At the r2SCAN with HSE06 band edges level, the amorphous Al2O3/crystalline Nb3Tl interface, interfacial oxygen 4.5 nm⁻² (remark: a learned potential made the glass; doubtful) shows a barrier height ΦBp of 4.058 eV.
According to r2SCAN meta-GGA, a Ni2In3 contact to InP(110) has an interfacial energy of 0.83 J/m².
According to r2SCAN with HSE06 band edges, a Zr5Pb3 contact to Ge(110) (remark: this method failed its lab check) has a barrier height ΦBn of 0.64 eV and a barrier height ΦBp of 0.01 eV.
At the r2SCAN+rVV10 with HSE06 band edges level, Al(111) on rock salt-type SrO(001) shows a barrier height ΦBn of 1.28 eV.